Simulation summary

| formula | symmetry | system | functional | remark | result |
|---|---|---|---|---|---|
| 4H-SiC(11-20) with 3.7 HCl nm⁻² adsorbed on the initially clean surface | - | reaction HCl(g) → HCl(surface, split or whole), 1.07 nm² slab cell | HSE06//r2SCAN+rVV10 | r2SCAN+rVV10 missed its lab check on metals | mean energy change of the reaction on going from zero to this coverage -3.34 eV; avg. reaction energy, initial coverage 0.9 nm⁻², final coverage as stated -3.39 eV |
| OsSi | Pm-3m | free-standing 1.91 nm thick (100) film, 13 atomic layers, both faces Si-terminated, 300 K, current along [010] | DFT (r2SCAN) | not checked against measurements; magnetic here, unlike the bulk, perhaps spuriously; functionals differ widely on its moments; another spin state competes | G_ball/W (ΔE_F = -0.2 eV) 13.7 G₀/nm; G_ball/W (ΔE_F = -0.1 eV) 14.4 G₀/nm; G_ball/W (ΔE_F = +0.1 eV) 11.7 G₀/nm; G_ball/W (ΔE_F = +0.2 eV) 10.3 G₀/nm |
| amorphous 2:1:1 indium-gallium-zinc oxide | - | O atom (bonded to 2 In and 1 Ga; 3.61 Å from the defect) at an O vacancy holding one H (charge +1; as H on metal; the missing O was bonded to 3 In; nearest metals In at 1.9 Å, In at 2.1 Å, In at 2.3 Å, In at 3.1 Å and Ga at 3.3 Å) | LAK on r2SCAN geometries | such values missed their lab check; a learned potential made the glass | C_Q (e²qQ/h) of ¹⁷O 5.12 MHz |
| m-zirconium(IV) oxide | - | Nb–Hf complex (Nb_Zr–Hf_Zr), charge -1, spin 1, about C1 symmetry, nucleus: Nb with 7 O at 2.11 to 2.28 Å, part of the defect and with the most spin | DD-PBE0 on HSE06 geometries | not checked against measurements; the sign means little, as η is near 1 | ⁹³Nb quadrupole coupling constant e²Qq/h 41.9 MHz |
| pristine Co(0001) | - | surface Co atom (bonded to 9 Co, and to Hf of the adsorbate; 0.1 Å below the adsorbate-free surface's top heavy atom; one of 2 alike) beside intact adsorbed HfF4, at a coverage of 1.19/nm² | PBEsol ΔSCF on r2SCAN+rVV10 geometries | its lab check passed, but had no case like this; its calibration, in a metal, may not carry over; about the mean of a spin-split line | binding energy of the Co 2p3/2 photoemission line (zero at the Fermi level, calibrated using one measured line) 778.19 eV |
| monoclinic hafnium(IV) oxide | - | vacancy–Sr complex (V_O–Sr_Hf), O sublattice position coordinated by 3 Hf atoms, mean separation 2.08 Å, total spin magnetization 1 μB (charge state +1), 0 μB (charge state 0) | hybrid DFT (HSE06) | one charge is never the lowest (negative U); such values missed their lab check | effective harmonic phonon energy of the q = +1 potential energy curve in the +1/0 configuration coordinate diagram 29 meV; lattice relaxation energy in charge state 0, starting from the relaxed structure of charge state +1 1.41 eV; Huang–Rhys S of the final charge state 0 after a vertical transition at the geometry of charge state +1 40; effective harmonic phonon energy of the q = 0 potential energy curve in the +1/0 configuration coordinate diagram 31 meV; full width at half maximum of the emission band at 0 K for electron capture at charge +1 0.60 eV |
| interstitial O near the interface of amorphous HfO2 on amorphous Al2O3 | - | 1.9 Å into the amorphous Al2O3 from interface 1, bonded to 1 Al + 2 Hf at charge +2, bonded to 2 Al + 1 Hf at charge -2, Fermi level at the VBM of amorphous HfO2, against O2 molecules | DFT (r2SCAN) | one site in one model; not checked against measurements | formation energy of the 0 charge state 0.27 eV |
| the gas-phase protolysis Ir(MeCp)(cod) + N2H4 → Ir(NH2NH)(cod) + MeCpH | - | MeCpH: 1-methylcyclopentadiene, cod: 1,5-cyclooctadiene | ωB97M-V//ωB97X-D3(BJ) | this method missed its lab check on activation energies; the saddle lies below the separated products | activation enthalpy ΔH‡ at 298 K for the singlet pathway from isolated reactants 135.3 kJ mol⁻¹ |
| In-Zn-O in the amorphous phase (In:Zn at. ratio 5:1) | - | O atom (bonded to 3 In; 3.83 Å from the defect) at an O vacancy holding one H (charge -1; as H on metal; the missing O was bonded to 3 In; nearest metals In at 1.7 Å, In at 1.9 Å, In at 2.3 Å, Zn at 3.0 Å and In at 3.8 Å) | LAK on r2SCAN geometries | such values missed their lab check; a learned potential made the glass; it may ionize in a larger cell; metals trap two of the electrons, and in HSE06 such forms are almost never as stable as charge +1 | C_Q (e²qQ/h) of ¹⁷O 2.70 MHz |
| vacancy on a Si site near the interface of pseudomorphic Si on Si0.75Ge0.25(001) | - | Si side of interface 1, 2.0 Å in, site bound to 4 Si | TASK | one site in one model; one charge is only metastable; a nearby site is lower; a lower state of another sort isn't counted; the same calculation in HSE06 missed its lab check | thermodynamic charge transition level ε(+2/+1) referenced to the Si0.75Ge0.25 valence band maximum -0.33 eV; thermodynamic charge transition level ε(+1/0) referenced to the Si0.75Ge0.25 valence band maximum -0.25 eV |
| a 4-atom Mg cluster on bare Si(100), with buckled dimers (p(2×2)) | - | unreacted with the surface | DFT-PBEsol | the same calculation in r2SCAN+rVV10 missed its lab check; may include a change of the surface itself; an atom lies within the surface | ΔE(upright or heaped − flat-lying) 1.54 eV |
| amorphous In-Ga oxide (In:Ga = 1:5) | - | O atom (bonded to 3 Ga; 2.79 Å from the defect) at an O vacancy (charge +2; the missing O was bonded to 2 Ga; nearest metals Ga at 2.7 Å, Ga at 2.7 Å, Ga at 2.9 Å, Ga at 2.9 Å and Ga at 3.4 Å) | HSE06 on r2SCAN geometries | such values missed their lab check; a learned potential made the glass; includes a lasting rearrangement of the glass | C_Q (e²qQ/h) of ¹⁷O 6.09 MHz |
| the reaction CHCCHCHCHC* → CCHCHCHCC* + H* on Al/Ru-terminated RuAl(110) | - | - | harmonic transition-state theory on RPBE//rev-vdW-DF2 | - | log10 of the forward rate constant in s⁻¹ at 200 °C 6.5; log10 of the forward rate constant in s⁻¹ at 300 °C 7.8; log10 of the forward rate constant in s⁻¹ at 400 °C 8.7; log10 of the reverse reaction rate per site in s⁻¹ at unit coverages and 300 °C 7.1 |
| reaction HI* → H* + I* on Ru(0001) precovered with 2.5 acac per nm² | - | 1.59 nm² cell, acac: acetylacetonate | r2SCAN+rVV10//rev-vdW-DF2 | the same calculation in rev-vdW-DF2 missed its lab check on clean surfaces' barriers; the layer rearranges into a higher form than its reference, and a lower one may exist; a lower path, on which other bonds change too, may exist; the clean surface's value is doubtful; the saddle is mainly another motion than the bond's breaking; it binds differently on the clean surface; the clean surface's cell may differ in width | change in transition-state energy from the clean surface, with both energies relative to the gas 0.75 eV |
| ordered Mg0.5Zn0.5Se | P-4m2 | Fe atom occupying a Mg lattice site, ordered compound, μ_i set to the pure elements | hybrid DFT (HSE06) | a hybrid suits this metal reservoir poorly; not checked against measurements | formation energy with the Fermi level at midgap 1.36 eV; most stable charge state with the Fermi level at midgap 0.00 e; E_f(q = +1, E_F = E_VBM) 0.73 eV; E_f(q = 0, E_F = E_VBM) 1.36 eV |
| α-aluminum(III) oxide | R-3c | interstitial C atom, q = -2, defect density 1×10²⁰ cm⁻³, without phonon-carrier scattering | r2SCAN + T-matrix and Boltzmann transport | this method missed its lab check on dopants that give free carriers; the defect's scattering is probably a little low | κ_lat perpendicular to c at 300 K 27.3 W/m·K; c-axis lattice thermal conductivity κ_L at 300 K 28.2 W/m·K |
| interstitially incorporated Pt in amorphous Ru46W28N26 | - | relaxation started from the biggest holes in the network, averaged over sites | RPBE on r2SCAN geometries | the same calculation in r2SCAN missed its lab check; a learned potential made the glass; an estimate, as the glass settled further at some sites; single hops understate the barrier to diffusion | E_sol(TS) of the lowest-barrier hop, ref. bulk Pt 1.70 eV |
| regular As-As bond near the Al2O3/As-terminated In0.5Ga0.5As(001) interface | - | 1.2 Å into the In0.5Ga0.5As from interface 1, the upper As-terminated (001) face of In0.5Ga0.5As against Al2O3, total charge 0, reaction: among the atoms of As-As + NH3, a step that breaks As-Al, O-Al and N-H and forms As-H | DFT (r2SCAN) | one path at one site in one model; the reactants have a lower arrangement; the products have a lower arrangement; not checked against measurements | reaction energy 0.14 eV |
| titanium disilicide | Fddd | Re atom occupying a Si lattice site, rich limits from the elemental reference phases or the onset of spontaneous vacancy formation, neglecting secondary compound phases | DFT (r2SCAN) | not checked against measurements | heat of solution of bulk rhenium at the Ti-rich limit 0.82 eV; heat of solution of bulk rhenium at the Si-rich limit 1.61 eV |
| adlayer of ZrCp on Al-terminated D023-ZrAl3(110) | - | slab cell with a surface area of 1.47 nm² | optB88-vdW//rev-vdW-DF2 | not checked against measurements | mean reaction energy per adsorbate for forming the adlayer from Zr(s), CH4(g) and H2(g), at 0.7 nm⁻² 3.42 eV; mean reaction energy per adsorbate for forming the adlayer from Zr(s), CH4(g) and H2(g), at 1.4 nm⁻² 3.40 eV; mean reaction energy per adsorbate for forming the adlayer from Zr(s), CH4(g) and H2(g), at 2.0 nm⁻² 3.41 eV; mean reaction energy per adsorbate for forming the adlayer from Zr(s), CH4(g) and H2(g), at 2.7 nm⁻² 3.49 eV; mean reaction energy per adsorbate for forming the adlayer from Zr(s), CH4(g) and H2(g), at 3.4 nm⁻² 3.74 eV; mean reaction energy per adsorbate for forming the adlayer from Zr(s), CH4(g) and H2(g), at 4.1 nm⁻² 3.98 eV |
| a shorted capacitor of polar (Pca21) Hf0.5Zr0.5O2 (001) between Ir(001) electrodes | - | 8 cation planes thick, ordered alloy, fcc Ir strained to fit the film, abrupt single-domain model, polarization counted from cubic fluorite | self-consistent HSE06 on r2SCAN+rVV10 geometries | the same calculation in HSE06 missed its lab check; the electrode is strained by up to 7.4%; an electrode reconstructed; a hybrid is unreliable in the metal | n-type SBH (polarization away from the interface) 2.69 eV; E_C − E_F at the interface that the polarisation points towards 3.55 eV; φ_Bp at the interface where P points from the electrode into the film 3.07 eV; Φ_p (P pointing toward the interface) 2.21 eV |
| near-interface O vacancy in a-SiO2/β-Ga2O3(010) | - | 0.4 Å into the amorphous SiO2 from interface 1, at a site bonded to 2 Ga + 1 Si, Fermi level at the VBM of β-Ga2O3, against O2 molecules | hybrid DFT (HSE06) | one site in one model; not converged with the cell's size; not checked against measurements | formation energy of the +2 charge state -1.71 eV; formation energy of the +1 charge state 2.04 eV |
| lone Zn ad-atom on Al(100) | - | - | transition-state theory on PBEsol with r2SCAN+rVV10's prefactor | the same calculation in r2SCAN+rVV10 missed its lab check on barriers; the prefactor is assumed, and may be tenfold off | per-path rate constant for adatom exchange with a surface atom at 25 °C 2.9e+06 s⁻¹; per-path rate constant for adatom exchange with a surface atom at 100 °C 5.5e+07 s⁻¹; per-path rate constant for adatom exchange with a surface atom at 250 °C 1.6e+09 s⁻¹; per-path rate constant for adatom exchange with a surface atom at 400 °C 1e+10 s⁻¹ |
| CoYGe2 | Cmcm | - | RPBE | not checked against measurements | a-axis ρ₀λ figure of merit in the constant-mean-free-path approximation 11.7 ×10⁻¹⁶ Ω m²; ρλ along the b axis at constant λ 35.3 ×10⁻¹⁶ Ω m²; c-axis ρ₀λ figure of merit in the constant-mean-free-path approximation 9.38 ×10⁻¹⁶ Ω m²; ρλ averaged over directions at constant λ 13.6 ×10⁻¹⁶ Ω m² |